First-principles data

## [Fe(C6H4NO2)(H2O)4]2+ cation in aqueous media, octahedral, sextet, ligand bound by 1 carboxyl O and 1 ring N; ligand, in any protonation state: picolinate
B3LYP-D4/C-PCM with 12 explicit outer waters results
average Fe–O(carboxyl) bond length: 1.970 Å
mean Fe–N_ring bond distance: 2.157 Å
mean Fe–O(water) bond distance: 2.045 Å
no. of H-bonds donated to outer H₂O: 8
hydrogen-bond number N_HB (donor: outer waters, acceptor: solute): 2